Computed values

crystal, symmetry, functional, remark, mean distance from the Cr site to its 12 nearest neighbours [Å]
Cr2Fe3Ni4, C2/m, PBEsol, doubtful, 2.468